{"formula": "Ca4Y4Mn2Fe3Zr3O24", "sg": "Cc", "xc": "r2SCAN", "volume per atom [Å3/atom]": 11.8}
{"formula": "MgFe4Al2Si", "sg": "P4/mmm", "xc": "r2SCAN", "volume per atom [Å3/atom]": 12.9}
{"formula": "SnSi2O5", "sg": "I41/amd", "xc": "r2SCAN+rVV10", "volume per atom [Å3/atom]": 12.5}
{"formula": "Li5Cu14Au4As2Cl3", "sg": "P4/mmm", "xc": "r2SCAN", "volume per atom [Å3/atom]": 14.5}